{"compound": "Ca5Mg", "space_group": "P-6m2", "system": "silver atom occupying a magnesium lattice site, 1 of 4 replaced", "method": "DFT-r2SCAN", "energy of substitution [eV]": -0.97}
{"compound": "BiSbAs2", "space_group": "R3m", "method": "HISS", "DOS within ~0.4 eV of EF [states/eV per atom]": 0.115}
{"compound": "Nb3VGa2C2", "space_group": "P3m1", "method": "MACE-MPA-0 (machine-learned potential)", "remark": "without LO-TO splitting", "ω_max(Γ) [1/cm]": 543}
{"compound": "Sn2PtS3Se3", "space_group": "P3m1", "system": "antimony atom occupying a tin lattice site (site 2 of 2), 1 of 8 replaced", "method": "optPBE-vdW", "remark": "doubtful: the moment doesn't fit the electron count, so bands are partly filled on this k-mesh", "net spin magnetic moment per cell [μB]": 0.556, "largest atomic spin magnetic moment [μB]": 0.066}
{"compound": "Sr8Sn6SiGe", "space_group": "Fmm2", "method": "MACE-MPA-0 (machine-learned potential)", "Hill shear modulus [GPa]": 21.24, "VRH-averaged elastic modulus E [GPa]": 52.90, "highest zone-center phonon frequency of the computed cell [1/cm]": 203.3, "E_mix (ref. Sr4Sn3Si and Sr4Sn3Ge, both Pmm2) [meV atom⁻¹]": -0.883, "Poisson's ratio from the Hill-averaged bulk and shear moduli": 0.245, "polycrystalline longitudinal elastic wave velocity vl [km s⁻¹]": 3.657}
{"compound": "Pb3Sn2S2Te3", "space_group": "Cm", "method": "DFT-r2SCAN", "remark": "doubtful: the gap is so narrow that the bands may be inverted", "directional harmonic mean hole mass ⟨1/mh*⟩⁻¹ [m_0]": 0.079}
{"compound": "Sb2Te3", "system": "2D slab", "method": "EV93", "EA [eV]": 3.77}
{"compound": "Li2PbO3", "space_group": "C2/c", "method": "DFT-HSE06", "calculated bandgap [eV]": 2.40}
{"compound": "Ca2Al2Se5", "space_group": "P-3m1", "method": "DD-r2SCANH", "calculated maximum gap around the Fermi energy [eV]": 2.313, "calculated E_LUMO − E_HOMO [eV]": 2.313}
{"compound": "SnS2", "space_group": "I41/amd", "method": "DFT-PBEsol", "a-axis lattice constant [Å]": 7.326, "length of lattice vector c [Å]": 10.35}
{"compound": "LiBaInCl6", "space_group": "P312", "method": "DFT-HSE06", "calculated maximum gap around the Fermi energy [eV]": 5.175, "calculated E_LUMO − E_HOMO [eV]": 5.175}
{"compound": "NbMoN", "space_group": "P4/nmm", "system": "(100) surface plane, 7.7 Å thin film", "method": "TM", "vacuum work function [eV]": 3.85}
{"compound": "NaLiZnSe2", "space_group": "C2/m", "system": "(110) surface plane, 3.8 Å thin film", "method": "DFT-HSE06", "⟨dNN⟩ [Å]": 2.491, "vertical distance between the film's topmost and bottommost nuclei [Å]": 3.413, "min. internuclear distance [Å]": 2.357}
{"compound": "Ca8Rh", "space_group": "Fm-3m", "system": "(111) surface plane, 12.7 Å thin film", "method": "DFT-HSE06", "calculated bandgap [eV]": 0.00}
{"compound": "BaMgAuZn", "space_group": "R3m", "system": "(11-20) surface plane, 9.4 Å thin film", "method": "DFT-r2SCAN", "vacuum work function [eV]": 3.09}
{"compound": "MoAlN2", "space_group": "P3m1", "system": "(11-20) surface plane, 7.5 Å thin film", "method": "DFT-HSE06", "remark": "doubtful: it includes the strain energy of another functional's geometry", "surface energy per unit area [J/m²]": 0.92}
{"compound": "InGa2Te4", "space_group": "I-42m", "system": "(101) surface plane, 16.3 Å thin film", "method": "DFT-HSE06", "vacuum work function [eV]": 5.26}
{"compound": "Ta2AgAl3", "space_group": "P63/mmc", "system": "(10-10) surface, 13.4 Å film", "method": "DFT-HSE06", "remark": "doubtful: it includes the strain energy of another functional's geometry", "surface energy per unit area [J/m²]": 2.19}
{"compound": "CoNi2Te2", "space_group": "Ibam", "system": "(110) surface plane, 10.3 Å thin film", "method": "DFT-PBEsol", "surface energy per unit area [J/m²]": 1.18}
{"compound": "LaIrZn", "space_group": "P-6m2", "system": "(11-20) surface, 10.8 Å film", "method": "HSEsol", "calculated bandgap [eV]": 0.00}
{"compound": "SrBiBS4", "space_group": "C2/m", "method": "TASK", "remark": "doubtful", "electron effective mass m* [m_0]": 0.59}
{"compound": "GaAl2AsSb2", "space_group": "P3m1", "method": "DFT-PBEsol", "calculated E_LUMO − E_HOMO [eV]": 0.000}
{"compound": "Ag4Cu5", "space_group": "P-1", "method": "DFT-HSE06", "DOS within ~0.2 eV of EF [states/eV per atom]": 0.223}
{"compound": "Hf4NbMoC5N", "space_group": "P1", "method": "DFT-HSE06", "calculated bandgap [eV]": 0.00}
{"compound": "Ga2Al5SiP2Sb6", "space_group": "Cm", "system": "two dopants in close proximity", "method": "DFT-HSE06", "remark": "doubtful: it includes the strain energy of another functional's geometry", "pair binding energy (negative = bound) [eV]": -0.460}
{"compound": "Ta2VPd9", "space_group": "P4/mmm", "system": "neutral tantalum vacancy defect, periodic cell with 24 atoms", "method": "DFT-r2SCAN", "remark": "not the ground state; doubtful: the average over energy may be far from the value at the Fermi level itself, and can even change the other way", "DOS within ~0.4 eV of EF [states/eV per atom]": 0.449}
{"compound": "Nb3V3Pt2", "space_group": "R32", "system": "(10-10) surface plane, 10.1 Å thin film", "method": "DFT-PBEsol", "vacuum work function [eV]": 4.20}
{"compound": "Li3MnO4", "space_group": "Pmn21", "method": "optB88-vdW", "remark": "doubtful", "calculated maximum gap around the Fermi energy [eV]": 1.542}
{"compound": "HfNb3O6", "space_group": "R-3", "system": "zirconium atom occupying a hafnium lattice site, 1 of 4 replaced", "method": "r2SCAN+D3(BJ)", "calculated maximum gap around the Fermi energy [eV]": 1.243, "calculated E_LUMO − E_HOMO [eV]": 1.243}
{"compound": "AgFe2GaTe4", "space_group": "I-42m", "system": "rhodium atom occupying an iron lattice site, 1 of 8 replaced", "method": "DFT-HSE06", "calculated maximum gap around the Fermi energy [eV]": 1.198, "calculated E_LUMO − E_HOMO [eV]": 1.198, "net spin magnetic moment per cell [μB]": 1, "largest atomic spin magnetic moment [μB]": 3.596}
{"compound": "Ti2TaCu6", "space_group": "P6/mmm", "system": "(10-10) surface plane, 12.6 Å thin film", "method": "HISS", "vacuum work function [eV]": 4.55}
{"compound": "Fe2Co4Si3Ge", "space_group": "Pmm2", "method": "OFR2", "magnetization M [μ_B/atom]": 0.47}